Calculated properties

formula, case, theory, mean r(Er–O) [Å], mean r(Er–C) [Å], average distance between bridged Er atoms [Å], shortest C···H contact between neighbouring molecules [Å], shortest intermolecular C···C distance [Å], shortest intermolecular H···H distance [Å]
solid Er2(OtBu)2(C5H5)4, "molecular crystal, space group P21/c, 2 formula units per primitive cell", rev-vdW-DF2, 2.246, 2.665, 3.461, 2.68, 3.29, 2.21